rhombohedral Sc2BiAlO6 (space group No. 146) (under uniaxial strain of -1% in the [0001] direction) was studied in PBEsol, where its mean atomic volume equals 12 Å^3/atom.
Within SevenNet-0+D3(BJ) (machine-learned potential), rhombohedral Cs2CdTe2O6 (space group No. 166) is found to have a mean atomic volume of 20 Å^3/atom.
Within PBEsol+D3, cubic rubidium hexafluorostannate (space group No. 225) is found to have a mean atomic volume of 18 Å^3/atom.
Within PBEsol, hexagonal molybdenum disilicide (space group No. 180) (at the lattice parameters of TaSi2) (remark: doubtful: the gap is so narrow that the bands may be crossed or inverted) is found to have a theoretical bandgap energy of 0.1 eV.
Within r2SCAN, Zn6SeSTe4 (space group C222) is found to have a hole effective mass m_h* harmonically averaged over directions of 0.252 m₀.
trigonal Hf2TiC3 (space group No. 164) (-0.75% (0001) biaxial strain) was studied in PBE, where its ε_zz (z normal to the (0001) plane) equals 0.406 %.
Within optB86b-vdW, Sn3SiC4 (space group P-43m) is found to have a theoretical bandgap energy of 1.6 eV.
Within PBE, orthorhombic LiSnSb (space group No. 36) (at the lattice parameters of LiZnSb) is found to have a DOS within ~0.2 eV of E_F of 0.299 states/eV per atom.